{"compound": "MoSi2-type Ti2Zn", "space_group": "I4/mmm", "method": "SevenNet-l3i5 (machine-learned potential)", "max. Γ phonon freq. (computed cell) [1/cm]": 243.4}
{"compound": "CrRu", "space_group": "Pm-3m", "method": "PET-OMat-S (machine-learned potential)", "max. Γ phonon freq. (computed cell) [1/cm]": 247.3}